| Crystal | Functional | Remark | Result |
|---|---|---|---|
| non-crystalline Hf0.58Cu0.42 | r²SCAN | a learned potential made the glass; this method failed its lab check | total thermal conductivity at 100 K 1.69 W/(m·K); total thermal conductivity at 150 K 2.37 W/(m·K); total thermal conductivity at 200 K 3.04 W/(m·K); total thermal conductivity at 250 K 3.71 W/(m·K); total thermal conductivity at 400 K 5.73 W/(m·K); total thermal conductivity at 500 K 7.09 W/(m·K) |
| non-crystalline W–Ni–B–P (40 at.% W, 30 at.% Ni, 10 at.% B and 20 at.% P) | r²SCAN | a learned potential made the glass; this method failed its lab check | total thermal conductivity at 100 K 1.63 W/(m·K); total thermal conductivity at 150 K 2.31 W/(m·K); total thermal conductivity at 200 K 2.95 W/(m·K); total thermal conductivity at 250 K 3.60 W/(m·K); total thermal conductivity at 400 K 5.55 W/(m·K); total thermal conductivity at 500 K 6.87 W/(m·K) |
| non-crystalline Zr–Mo (75 at.% Zr and 25 at.% Mo) | r²SCAN | a learned potential made the glass; this method failed its lab check | total thermal conductivity at 600 K 11.6 W/(m·K) |
| amorphous W56Cu39P5 | r²SCAN | a learned potential made the glass; some cells are partly ordered; this method failed its lab check | total thermal conductivity at 600 K 9.95 W/(m·K) |